Crystal & Space group & Functional & Remark & ΔEf [eV/atom] \\
\hline
platinum niobium germanide (Pt2NbGe2) & I4/mmm & rev-vdW-DF2 & doubtful: it includes the strain energy of another functional's geometry & -0.1 \\
Ge3Si4C5 & P3m1 & PET-OMat-S (machine-learned potential) & - & 0.6 \\
zirconium aluminum oxide (Zr2AlO5) & Cmcm & r2SCAN meta-GGA & - & -3.4 \\
Sn3Pb3Se5Te & P4mm & BLYP & doubtful: it includes the strain energy of another functional's geometry & -0.5 \\
calcium mercury oxide (Ca2HgO3) & P-3m1 & PBEsol+D3(BJ) & - & -2.4 \\
intermetallic HfRhIn5 & P4/mmm & DFT-LDA & - & -0.3 \\
AgNbS3 & P21/m & r²SCAN+rVV10 & doubtful: it includes the strain energy of another functional's geometry & -0.8 \\
BaLaNiBiO6 & Cm & DFT (PBEsol) & - & -2.0 \\
LaZnPO & R-3m & mBEEF & doubtful: it includes the strain energy of another functional's geometry & -2.1 \\
Ti2InTe4 & P2/m & SG4 & doubtful: it includes the strain energy of another functional's geometry & -0.6 \\
vanadium iron aluminum carbide (V3FeAl2C2) & P3m1 & RPA@PBEsol & doubtful: it includes the strain energy of another functional's geometry & -0.4 \\
HfZrLiCuSn4 & Pmm2 & DFT-LDA & doubtful: it includes the strain energy of another functional's geometry & -0.4 \\